DFT results

When a surface Al atom (bonded to 3 O, and to C and Co of the adsorbate; 0.5 Å above the adsorbate-free surface's top heavy atom) beside intact adsorbed dicobalt hexacarbonyl tert-butylacetylene on bare α-Al2O3(0001) (coverage 0.73 per nm²) is calculated with r²SCAN+rVV10 (remark: a bond of the surface opens), the shortest bond length Al-O is 1.70 Å, the longest bond length Al-O is 1.85 Å, the bond length Al-C (to the adsorbate) is 2.16 Å and the bond length Al-Co (to the adsorbate) is 2.68 Å.